According to HSE06 on r2SCAN geometries, an O atom (bonded to 2 In, 1 Ga and 1 Zn; 3.39 Å from the defect) at interstitial H (charge -1; as a hydroxyl; nearest metals Zn at 2.5 Å, Ga at 2.6 Å, Ga at 2.6 Å, Zn at 2.7 Å and In at 3.0 Å) in InGaZnO4 (amorphous) (remark: such values missed their lab check; a learned potential made the glass; it may ionize in a larger cell; metals trap two of the electrons, and in HSE06 such forms are almost never as stable as charge +1; includes a lasting rearrangement of the glass; the sign means little, as η is near 1) has a quadrupole coupling C_Q of ¹⁷O of 3.42 MHz.